Calculated properties

When the reaction NiCl* → Ni* + Cl* on Ni-terminated δ-Ni2Si(100) (axes b < a < c) precovered with 15.3 Si per nm² (1.05 nm² of surface per periodic cell) is calculated with RPBE//rev-vdW-DF2 (remark: this method puts whole depositions too far uphill; a bond is so stretched that an adsorbate may be little more than its pieces), the ΔE of reaction with adsorbates at infinite separation is -0.35 eV.
We ran HSE06-D3(BJ)//r2SCAN+rVV10 on the etch step *HfBr3 + HBr(g) → *HfBr3-Br + H (on 1 O), where Br is shared with Hf and Hf (HBr splitting its H-Br bond; once the site has reacted with 3 HBr) on bare amorphous HfO2 (1.19 nm² cell) (remark: not checked against measurements; a surface atom is also pulled from its site; one patch of a glass that a learned potential made; other bonds change too; the product isn't quite the equation's) and found that its product energy with respect to the separated reactants is -1.54 eV.
When H loss from cyclo[CCH2CH2CHCHCH2CH2CH]* to the surface, giving cyclo[CCH2CH2CHCHCH2CHCH]* + H*, on Rh(100) is calculated with rev-vdW-DF2 (remark: not checked against measurements), the ΔE of reaction with adsorbates at infinite separation is -0.59 eV.
When the reaction Ru(CH2CHCHCH2)(PhEt)* + O* → Ru(PhEt)* + CH2CHCHCH2O* on Ru(10-11) (PhEt: ethylbenzene) is calculated with optB88-vdW//rev-vdW-DF2 (remark: this method puts whole depositions too far uphill; an adsorbate's ring lies on the surface, and has nearly left its metal), the ΔE of reaction with adsorbates at infinite separation is 0.58 eV.
We ran r2SCAN+rVV10//rev-vdW-DF2 on SiBr2I(ads) → SiBr2(ads) + I(ads) on HfSi(210) (Si termination, b < c < a setting) (remark: not checked against measurements) and found that its ΔE of reaction with adsorbates at infinite separation is -0.31 eV.
When the ligand transfer F* + SiHCl3 → Cl* + SiHFCl2, which hands Cl to a top Zn atom (originally bonded to 4 F and 1 O) on fluorinated wurtzite ZnO(10-10), with 11.9 F per nm² (1.34 nm² cell) is calculated with RPBE//r2SCAN+rVV10 (remark: not checked against measurements; the ligand ends on another atom; the surface is metastable, as it has a lower form), the energy of reaction between the separated reactants and the separated products is -0.80 eV.
We ran r2SCAN on r2SCAN+rVV10 geometries on the reaction Y-O + HBr → Y-Br + H-O of one molecule with one Y-O bond in a-Y2O3 (one representative bond of length 2.45 Å between the attacked Y (bound to 7 O) and the departing O (bound to 4 Y, at 88°, 91° and 141° to the bond)) (remark: the same calculation in r2SCAN+rVV10 missed its lab check on reaction energies; a learned potential made the glass; other bonds change too; the search is unsure in glasses with a metal; the molecule falls apart with no barrier; the attacked bond doesn't fully break) and found that its E(product) − E(empty glass) − E(free molecule) is -0.33 eV.
When the reaction Si-H + H2S → Si-SH + H2 of one molecule with one Si-H bond in hydrogenated a-Si containing 10 atomic percent hydrogen (represented by H12Si108) (lowest among the bonds of this kind examined) is calculated with rev-vdW-DF2 on r2SCAN+rVV10 geometries (remark: the same calculation in r2SCAN+rVV10 missed its lab check on reaction energies; a learned potential made the glass; some cells of the glass have a lower form), the reaction energy (relative to the gas-phase molecule and pristine glass, by-product in the gas phase, negative if exothermic) is -0.72 eV.
We ran optB88-vdW//rev-vdW-DF2 on the reaction AlH(N(CH3)2)2* → Al(N(CH3)2)2* + H* on Al-terminated D023-ZrAl3(110) (remark: this method puts whole depositions too far uphill) and found that its ΔE of reaction with adsorbates at infinite separation is 0.24 eV.
When CH3CHCH2(ads) → CH2CHCH2(ads) + H(ads) on Al/Cu-terminated θ-CuAl2(101) is calculated with rev-vdW-DF2 (remark: not checked against measurements; the surface itself rearranges), the ΔE of reaction with adsorbates at infinite separation is -0.01 eV.
We ran r2SCAN+rVV10 on the reaction Ga-O + HBr → Ga-Br + H-O of one molecule with one Ga-O bond in a-Ga2O3 (for cleavage of one 1.96 Å bond selected for a low transition-state energy, where the attacked Ga has 5 O neighbors and the departing O has 3 Ga neighbors, with angles of 95° and 106° to the bond at that O) (remark: this method missed its lab check on reaction energies; a learned potential made the glass; other bonds change too; the search is unsure in glasses with a metal; the molecule falls apart with no barrier; includes a lasting rearrangement of the glass) and found that its E(product) − E(empty glass) − E(free molecule) is -0.90 eV.
We ran HSE06-D3(BJ)//r2SCAN+rVV10 on the etch step (*As)2(*AsBr)GaBr → the surface without it + GaBr(g) (GaBr leaving; once the site has reacted with 1 Br2) on clean In0.5Ga0.5As(110) (simulation cell with a 1.46 nm² cross-section parallel to the surface) (remark: not checked against measurements; the alloy is an ordered stand-in) and found that its reaction energy including product desorption is 3.25 eV.
We ran r2SCAN on r2SCAN+rVV10 geometries on the reaction Hf-O + HCl → Hf-Cl + H-O of one molecule with one Hf-O bond in amorphous HfAl2O5 (at one 3.89 Å bond picked for a low transition state and for a low product, with the attacked Hf bonded to 6 O, and the leaving O to 1 Al and 2 Hf at angles of 64°, 67° and 134° to the bond) (remark: the same calculation in r2SCAN+rVV10 missed its lab check on reaction energies; a learned potential made the glass; other bonds change too; the search is unsure in glasses with a metal; the molecule falls apart with no barrier; the attacked bond doesn't fully break; counted from a lower form of the glass) and found that its E(product) − E(empty glass) − E(free molecule) is -0.36 eV.
When the reaction Co(CH2CHCH2)(CO)3* → Co(CO)3* + CH2CHCH2* on Co(0001) is calculated with optB88-vdW//rev-vdW-DF2 (remark: this method puts whole depositions too far uphill; a ligand is bound by another atom than usual), the ΔE of reaction with adsorbates at infinite separation is -0.45 eV.
When the reaction AlCpI2* → AlI2* + (Cp)* on Al/Cu-terminated η2-CuAl(001) (axes b < c < a) is calculated with rev-vdW-DF2 (remark: this method puts whole depositions too far uphill; an adsorbate's ring lies on the surface, and has nearly left its metal), the ΔE of reaction with adsorbates at infinite separation is 0.18 eV.
When the reaction Si2H6 → SiH3* + SiH3* (dissociative adsorption) on bare Pt(111) facet (cell cross-section 1.07 nm² parallel to the surface) is calculated with RPBE//r2SCAN+rVV10 (remark: not checked against measurements; its electronic state is in doubt; other bonds change too), the E_rxn (product vs. separated reactants) is -3.18 eV.
We ran r2SCAN+rVV10 on the etch step (*Ge)GeCl3 → *GeCl + GeCl2(g) (GeCl2 leaving; once the site has reacted with 2 HCl) on Si0.5Ge0.5(100)-(2×1), with one Cl on each dimer atom (at the Ge that starts bonded to Cl at 2.15, Cl at 2.15, Cl at 2.16 and Ge at 2.49 Å, whose 2.15 Å bond breaks, whose 2.49 Å bond breaks, 1.22 nm² cell) (remark: not checked against measurements; includes the strain of a crowded layer; may include the relief of strain in an etched pit; one random arrangement of the alloy) and found that its reaction energy to the adsorbed products, before desorption is 0.16 eV.
We ran rev-vdW-DF2 on the formation of SiH2CH3* and H* from SiH3CH3* on the Co/Si-terminated CoSi(100) slab with Cl preadsorbed at an areal density of 8.5 nm⁻² (1.17 nm² of surface per periodic cell) (remark: not checked against measurements; the surface itself rearranges; the layer rearranges into a higher form than its reference, and a lower one may exist) and found that its ΔE of reaction with adsorbates at infinite separation is 0.25 eV.
When CN(ads) → C(ads) + N(ads) on RuAl(110) with Al/Ru termination is calculated with rev-vdW-DF2 (remark: not checked against measurements), the ΔE of reaction with adsorbates at infinite separation is -0.55 eV.
When splitting of CHC(CF3)(O)O* into co-products CF3C(O)O* and CH* on the (100) face of iridium is calculated with rev-vdW-DF2 (remark: not checked against measurements), the ΔE of reaction with adsorbates at infinite separation is -1.18 eV.
We ran rev-vdW-DF2 on the Si3H8* → SiH3SiHSiH3* + H* step on a NiSi(111) slab with Ni/Si termination and 1.9 acac per nm² already adsorbed (1.54 nm² cell, acac: acetylacetonate) (remark: not checked against measurements; an adsorbed state may be short-lived) and found that its ΔE of reaction with adsorbates at infinite separation is -1.17 eV.
We ran PBE0-D3(BJ) on r2SCAN+rVV10 geometries on the reaction C=C + HBr → C(Br)-CH of one molecule with one C=C bond in hydrogenated amorphous carbon with 36 atomic percent hydrogen (simulated as C96H54) (at one 1.35 Å bond picked for a low transition state, with the attacked C bonded to 1 H and 2 C, and the double bond's other C to 1 H and 2 C at angles of 118° and 125° to the bond) (remark: the same calculation in r2SCAN+rVV10 missed its lab check on reaction energies; the glass is a bond-switching model) and found that its E(product) − E(empty glass) − E(free molecule) is -0.36 eV.
We ran r2SCAN+rVV10//rev-vdW-DF2 on the reaction SiClI* → SiI* + Cl* on Si-terminated Mo5Si3(110) (remark: not checked against measurements) and found that its ΔE of reaction with adsorbates at infinite separation is -0.42 eV.
When the Langmuir–Hinshelwood step acac(a) + H2O2(a) → Hacac(a) + OOH(a) over Cu(111) (Hacac: acetylacetone (enol), acac: acetylacetonate) is calculated with RPBE//rev-vdW-DF2 (remark: not checked against measurements), the ΔE of reaction with adsorbates at infinite separation is -0.18 eV.
When the reaction Ni(Me-amd)2* + O* → Ni(CH3NC(CH3)NCH2)(Me-amd)* + OH* on Ni(111) (Me-amd: N,N'-dimethylacetamidinate) is calculated with r2SCAN+rVV10//rev-vdW-DF2 (remark: this method puts whole depositions too far uphill), the ΔE of reaction with adsorbates at infinite separation is -0.11 eV.
We ran optB88-vdW//rev-vdW-DF2 on the reaction Mo(C6H6)2* + O* → Mo(cyclo[CCHCHCHCHCH])(C6H6)* + OH* on Mo(321) (remark: this method puts whole depositions too far uphill; an adsorbate's ring lies on the surface, and has nearly left its metal) and found that its ΔE of reaction with adsorbates at infinite separation is 0.09 eV.
When the reaction B-O + HBr → B-Br + H-O of one molecule with one B-O bond in borophosphosilicate glass with three B and two P to 14 Si (modelled as Si28B6P4O75) (at one 1.38 Å bond picked as typical, with the attacked B bonded to 3 O, and the leaving O to 1 B and 1 P at an angle of 142° to the bond) is calculated with r2SCAN+rVV10 (remark: this method missed its lab check on reaction energies; the glass is a bond-switching model), the E(product) − E(empty glass) − E(free molecule) is 0.82 eV.
We ran rev-vdW-DF2 on the reaction Mo(N(CH3)2)4* → Mo(N(CH3)2)3* + N(CH3)2* on Mo/Si-terminated tetragonal MoSi2(110) (remark: this method puts whole depositions too far uphill) and found that its ΔE of reaction with adsorbates at infinite separation is -0.58 eV.
We ran RPBE//rev-vdW-DF2 on the fragmentation of surface-bound Ni(CH3N(CH2)CH2CH2N(CH3)CH3) into adsorbed atomic nickel and adsorbed CH3N(CH2)CH2CH2N(CH3)CH3 on the aluminum-terminated NiAl(100) facet (remark: this method puts whole depositions too far uphill) and found that its ΔE of reaction with adsorbates at infinite separation is 0.32 eV.
We ran optB88-vdW//rev-vdW-DF2 on Al(CH3)F* → Al(CH3)* + F* on Al/Rh-terminated RhAl(110) with 6.9 Al(CH3)/nm² preadsorbed (1.01 nm² of surface per periodic cell) (remark: this method puts whole depositions too far uphill; the layer rearranges into a higher form than its reference, and a lower one may exist; an adsorbed state may be short-lived; the surface itself rearranges) and found that its ΔE of reaction with adsorbates at infinite separation is 0.23 eV.
When the reaction H* + H* → H2(g) (recombinative desorption) at two top atoms that face each other across a trough (In-H and As-H) on otherwise clean InAs(110) (1.57 nm² cell) is calculated with r2SCAN+rVV10 (remark: not checked against measurements), the ΔE_rxn (separated products) is -0.40 eV, the reaction energy to the adsorbed products, before desorption is -0.48 eV and the energy required to desorb the gaseous product is 0.08 eV.
We ran r2SCAN+rVV10 on the etch step *TiBr3 + HBr(g) → *TiBr3-Br + H (on 1 O), where Br is shared with Ti (HBr splitting its H-Br bond; once the site has reacted with 3 HBr) on bare anatase TiO2 (001) slab (simulation cell with a 1.28 nm² cross-section parallel to the surface) (remark: not checked against measurements; other bonds change too; the product isn't quite the equation's; the surface is metastable, as it has a lower form) and found that its product energy with respect to the separated reactants is -0.87 eV.